Simulation summary

Q: What does HSE06 give for the (010) HgCuSI surface in Pna2₁, No. 33 (8.3 Å film)?
A: The electron affinity is 3.86 eV.

Q: What does EAM (force field) give for Ni₅Pt₂Fe₂ in C2/m, No. 12?
A: The volume is 11.6 Å³ per atom.

Q: What does r²SCAN give for a neutral scandium-on-zinc antisite (Sc_{Zn}) in ZnPtSc in P31m, No. 157 (27-atom cell)?
A: The density of states within about 0.4 eV of the Fermi level is 0.639 states/eV per atom.

Task: estimate the rSCAN result for beta-moly disilicide.
Answer: computed gap between filled and empty levels 0.151 eV

Q: What does r²SCAN give for a hafnium-for-calcium substitution (Hf_{Ca}) (next to 3 Ba, 1 Ca and 4 Sr) in Ca₃Sr₂Ba₂ in R-3m, No. 166 (1 in 12)?
A: The lattice constant a is 6.597 Å, the lattice constant c is 28.18 Å, the mean distance from the doped site to its 8 nearest neighbours is 3.749 Å and the change in volume per atom is -3.429 %.

Q: What does PBEsol give for Mg3Y3PdAuCu in P3?
A: The density of states within about 0.4 eV of the Fermi level is 0.762 states/eV per atom.

Q: What does HSE06 give for HfNbCoSi2 in C2/m?
A: The computed band gap is 0.00 eV.

Task: estimate the r²SCAN result for the (100) surface of Nb3N in Pnma (13.7 Å film).
Answer: surface energy 2.43 J/m²